First-principles data

* reaction Mo((CH3)3CN)2Cl2* → Mo(CH3C(CH2)(CH3)N)((CH3)3CN)Cl2* + H* on Mo(110) precovered with 5.7 CH3 per nm², surface cell area 1.75 nm²: harmonic transition-state theory on optB88-vdW//rev-vdW-DF2 (remark: the same calculation in rev-vdW-DF2 missed its lab check on clean surfaces' barriers; a ligand has nearly left the adsorbed molecule; may be too fast, as any rise to the separated fragments isn't counted) log10 of the forward rate constant in s⁻¹ (200 °C) 3.8, log10 of the forward rate constant in s⁻¹ (300 °C) 5.4, log10 of the forward rate constant in s⁻¹ (400 °C) 6.5
* C2H2* dissociation to 2 CH* on the Al termination of NiAl(100): harmonic transition-state theory on optB88-vdW//rev-vdW-DF2 (remark: the same calculation in rev-vdW-DF2 missed its lab check on barriers) log10 of the forward rate constant in s⁻¹ (200 °C) -6.2, log10 of the forward rate constant in s⁻¹ (300 °C) -2.8, log10 of the forward rate constant in s⁻¹ (400 °C) -0.3, log10 of the backward rate constant in s⁻¹ (300 °C, per site at unit coverages) -5.0, log10 of the reaction probability per collision from the gas (300 °C) 0.0
* the reaction Al(CH3CH(CH2)CH3)2(iPr-amd)* → Al(CH3CH(CH2)CH3)(iPr-amd)* + CH3CH(CH2)CH3* on Al/Cu-terminated θ-CuAl2(101), iPr-amd: N,N'-diisopropylacetamidinate: harmonic transition-state theory on rev-vdW-DF2 (remark: this method missed its lab check on barriers) log10 of the forward rate constant in s⁻¹ (200 °C) 7.1, log10 of the forward rate constant in s⁻¹ (300 °C) 8.0, log10 of the forward rate constant in s⁻¹ (400 °C) 8.7, log10 of the backward rate constant in s⁻¹ (300 °C, per site at unit coverages) 1.0, log10 of the reaction probability per collision from the gas (300 °C) -2.9
* SiI3N(CH3)2(ads) → N(CH3)2(ads) + SiI3(ads) on hexagonal MoSi2(10-11) (Si termination): harmonic transition-state theory on optB88-vdW//rev-vdW-DF2 (remark: the same calculation in rev-vdW-DF2 missed its lab check on barriers) log10 of the forward rate constant in s⁻¹ (200 °C) -0.4, log10 of the forward rate constant in s⁻¹ (300 °C) 1.8, log10 of the forward rate constant in s⁻¹ (400 °C) 3.4, log10 of the reaction probability per collision from the gas (300 °C) -8.3
* reaction Rh(acac)(CO)2* + O* → Rh(CH3C(O)CHC(CH2)O)(CO)2* + OH* on Rh(100), acac: acetylacetonate: harmonic transition-state theory on rev-vdW-DF2 (remark: this method missed its lab check on barriers) log10 of the forward rate constant in s⁻¹ (200 °C, per site at unit coverages) 3.8, log10 of the forward rate constant in s⁻¹ (300 °C, per site at unit coverages) 5.2, log10 of the forward rate constant in s⁻¹ (400 °C, per site at unit coverages) 6.3, log10 of the backward rate constant in s⁻¹ (300 °C, per site at unit coverages) 4.2
* reaction Ti(CH3)2Cp2* → Ti(CH2)(CH3)Cp2* + H* on Si-terminated C54-TiSi2(111) precovered with 13.2 H per nm², surface cell area 1.82 nm²: harmonic transition-state theory on RPBE//rev-vdW-DF2 (remark: the surface itself rearranges; the layer rearranges into a lower form than its reference; the layer has a lower arrangement that the search missed; the barrier may be too high, as the path starts above the reactants' lowest state; counts from the reactant's rearranged layer; the top may be too high, as its layer is in a higher form than the reactant's; the search may have missed a lower arrangement of the layer; may include a further rebuilding of the surface; only an estimate, as no saddle converged; may be too fast, as any rise to the separated fragments isn't counted; the reactant is unbound in this method, so this means little) log10 of the forward rate constant in s⁻¹ (200 °C) -10.1, log10 of the forward rate constant in s⁻¹ (300 °C) -6.1, log10 of the forward rate constant in s⁻¹ (400 °C) -3.4
* IrCl(CO)3* → IrCl(CO)2* + CO* on Ir(111) precovered with 7.8 Si atoms/nm², surface cell area 1.03 nm²: harmonic transition-state theory on r2SCAN+rVV10//rev-vdW-DF2 (remark: the same calculation in rev-vdW-DF2 missed its lab check on clean surfaces' barriers; a bond is so stretched that an adsorbate may be little more than its pieces; it may split as it lands; the barrier may be far too high, as the path may not begin at the reactant's lowest pose; only an estimate, as no saddle converged; may be too fast, as any rise to the separated fragments isn't counted) log10 of the forward rate constant in s⁻¹ (200 °C) 6.2, log10 of the forward rate constant in s⁻¹ (300 °C) 7.4, log10 of the forward rate constant in s⁻¹ (400 °C) 8.2
* the reaction HfCp(NH)Cl3* → Hf(HCl)CpNCl2* on Hf/N-terminated HfN(100): harmonic transition-state theory on optB88-vdW//rev-vdW-DF2 (remark: the same calculation in rev-vdW-DF2 missed its lab check on barriers; probably too high; no saddle, and the path may rise further) log10 of the forward rate constant in s⁻¹ (200 °C) -17.3, log10 of the forward rate constant in s⁻¹ (300 °C) -11.6, log10 of the forward rate constant in s⁻¹ (400 °C) -7.6